DFT results

Calculations on Ru on Ga's site in wurtzite GaN [P63mc] (charge -1, spin 2, about Cs symmetry, nucleus: Ga with 4 N at 1.90 to 1.96 Å, 3.24 Å from the atom with the most spin, mean of 2 alike) with hybrid DFT (HSE06) (remark: the ground state is unsure; the isotropic part lacks core polarization) yield an isotropic ⁶⁹Ga hyperfine coupling a of 3.47 MHz and an axial ⁶⁹Ga hyperfine coupling b (A∥ = a + 2b) of -0.55 MHz.